compound, symmetry, system, method, result, experiment
rhombohedral GeF₃, R3̄, -, r2SCAN meta-GGA, theoretical density 3.96 g cm⁻³; formation energy with respect to competing phases 14 meV per atom; cohesive energy per atom 4.05 eV/atom, -
trigonal K₂ScPb₆, P3̄m1, -, r2SCAN meta-GGA, V/N 32.9 A^3/atom, -
KH2PO4, Fdd2, -, r2SCAN meta-GGA, heat of formation -1.96 eV/atom, KH2PO4 (I-42d): formation enthalpy -2.03 eV/atom
rhombohedral ZnCl₂ (zinc chloride), R3, -, HSE06 hybrid DFT, calculated E_g 5.77 eV, -
PdIn2, I4/mcm, -, "r2SCAN+rVV10, from the Fermi surface", ⟨ħω_p⟩ 6.68 eV, -
InAlI4, I41/a, "temperature: 300, bands: hse06, carriers: holes, doping: 19", phonons at Γ and the response to a field (r2SCAN+rVV10), DC dielectric constant specified in the AMSET settings 14.5; effective polar-optical-phonon (POP) energy 9 meV, -
orthorhombic CaAl₂Se₄, Imma, -, r2SCAN meta-GGA, V/N 25.4 A^3/atom, -
trigonal AcTaSiO₆, P312, -, HSE06 hybrid DFT, calculated min. direct gap 5.14 eV, -